Computed values

YIrH3 in Pm-3m by r2SCAN, intrinsic part, bands filled at 300 K → σ<sub>SH</sub> (r2SCAN) 195 ħ/e S/cm, r²SCAN intrinsic SHC for a spin current polarized along its flow direction 0 ħ/e S/cm